DFT-PBEsol predicts that Ca$_{2}$LaInSe$_{4}$ (space group P2/m) has a volume of 27 Å³ per atom.

PET-MAD-S 1.6 (machine-learned potential) predicts that SrSnS$_{2}$F (space group P4/nmm) has a volume of 22 Å³ per atom.

DFT (r2SCAN) gives ordered Hf$_{1.5}$Ti$_{1.5}$Si$_{2}$ (space group Amm2) a volume of 17 Å³ per atom.

PBEsol+D3(BJ) predicts that Zn$_{2}$PCl (space group I-42d) has a volume of 21 Å³ per atom.